a Si vacancy near the interface of SiO2 on 4H-SiC(11-20), 0.7 Å into the 4H-SiC from interface 1, at a site bonded to 3 C + 1 O by TASK (remark: one site in one model; the defect moves or rebonds away from this site; includes a wider rearrangement of the stack; the same calculation in HSE06 missed its lab check) -> Et − Ev (+2/+1), 4H-SiC 1.18 eV